compound  symmetry  case  functional  remark  energy of substitution [eV]
Mo3SnS6Se2  P3m1, #156  germanium substituting for tin (Ge_Sn), 1 out of 4  HSE06  doubtful: it includes the strain energy of another functional's geometry  -0.10
Cu2ZnGeTe4  I-4  B substituting for Zn, 1 in 5  HSE06  doubtful: it includes the strain energy of another functional's geometry  2.79
Cd4Zn4Se7Te  P3m1, #156  silver substituting for cadmium (Ag_Cd) (site 3 of 4), 1 out of 12  vdW-DF2  doubtful: it includes the strain energy of another functional's geometry  0.81
Rb3KNa2Bi2  P3m1, #156  selenium substituting for bismuth (Se_Bi) (site 1 of 2), 1 out of 8  LDA  doubtful: it includes the strain energy of another functional's geometry  -0.84
A15 Nb3Ir  -  tantalum substituting for iridium (Ta_Ir), 1 out of 8  TM  doubtful: it includes the strain energy of another functional's geometry  1.65
MgZn4S4Se  Imm2, #44  gallium substituting for magnesium (Ga_Mg), 1 out of 5  r²SCAN  -  3.17
CoNi7Si2Ge2  Pm, #6  aluminum substituting for silicon (Al_Si) (next to 10 Ni), 1 out of 4  TM  doubtful: it includes the strain energy of another functional's geometry  0.34
AgCu6  I4/mmm, #139  indium substituting for silver (In_Ag), 1 out of 5  r²SCAN  -  -0.15
β-indium monoselenide  -  silicon substituting for indium (Si_In), 1 out of 16  rVV10  doubtful  1.36
ScTa2Al4  I4/mmm, #139  hafnium substituting for scandium (Hf_Sc), 1 out of 4  r²SCAN-L  doubtful: it includes the strain energy of another functional's geometry  0.20
barium azide  P2_1/m, #11  strontium substituting for barium (Sr_Ba), 1 out of 4  GGA-PBEsol  -  0.17
alpha-cadmium diphosphide  -  thallium substituting for cadmium (Tl_Cd), 1 out of 8  r²SCAN+D4  -  1.46
NpCo2  Fd-3m  Ni substituting for Co, 1 in 16  LDA  doubtful: it includes the strain energy of another functional's geometry  0.11
Ta3B4  Immm, #71  niobium substituting for tantalum (Nb_Ta) (12-fold site), 1 out of 15  AM05  doubtful: it includes the strain energy of another functional's geometry  -0.05
CdZnTe2  P3m1  V substituting for Zn, 1 in 9  HSE06  doubtful: it includes the strain energy of another functional's geometry  0.28
MgVO2  C2/m  Sr substituting for Mg, 1 in 8  r²SCAN  doubtful  1.95
CdHg2Zn2S5  R3m, #160  indium substituting for cadmium (In_Cd), 1 out of 4  r²SCAN+SOC  -  0.75
CaMgGe  P4/nmm, #129  phosphorus substituting for germanium (P_Ge), 1 out of 8  GGA-PBEsol  -  -0.47
ScSbSe2Te  P1, #1  arsenic substituting for tellurium (As_Te) (next to 2 Sb and 1 Sc), 1 out of 6  rVV10  -  0.85
Hg2PCl2  C2/m, #12  aluminum substituting for mercury (Al_Hg) (next to 1 Cl and 1 P), 1 out of 12  r²SCAN  -  -1.78
ordered BaGa0.5Al0.5  R3m, #160  cadmium substituting for gallium (Cd_Ga), 1 out of 7  GGA-PBEsol  -  0.69
Ag2ZnAsS4  I-4, #82  selenium substituting for arsenic (Se_As), 1 out of 4  r²SCAN+SOC  doubtful: the cells may differ in a second way, such as a distortion that only some of them made, so their differences needn't come from the stated change  1.24
CuAuSn  I4/mmm, #139  lithium substituting for copper (Li_Cu), 1 out of 10  LDA  doubtful: it includes the strain energy of another functional's geometry  -1.10
MgVI4  R-3m, #166  scandium substituting for magnesium (Sc_Mg), 1 out of 4  r²SCAN+D3(BJ)  -  0.07
VPt14Zn  P4/mmm, #123  gold substituting for platinum (Au_Pt) (site 1 of 5), 1 out of 28  GGA-PBEsol  -  0.02
MgMoN2  P6_3/mmc, #194  sodium substituting for magnesium (Na_Mg), 1 out of 8  r²SCAN  -  2.05
V5Sb4  I4/m  Nb substituting for V (12-fold site), 1 in 15  GGA-PBEsol  -  -0.26
CoAl7  P2/m, #10  gallium substituting for aluminum (Ga_Al) (site 2 of 5), 1 out of 28  LDA  doubtful: it includes the strain energy of another functional's geometry  0.04
zinc silicate-II  -  carbon substituting for oxygen (C_O), 1 out of 16  TM  doubtful: it includes the strain energy of another functional's geometry  7.38
MnTi3C2As2  P3m1  B substituting for C (next to 3 Mn and 3 Ti), 1 in 8  r²SCAN+rVV10  doubtful: it includes the strain energy of another functional's geometry  0.27
In3Se2S  C2/m  P substituting for S, 1 in 6  SCAN+rVV10  doubtful: it includes the strain energy of another functional's geometry  2.27
ordered Sn0.125Ge0.625Si0.25  P3m1, #156  gallium substituting for silicon (Ga_Si) (site 4 of 4), 1 out of 12  LDA  doubtful: it includes the strain energy of another functional's geometry  -0.25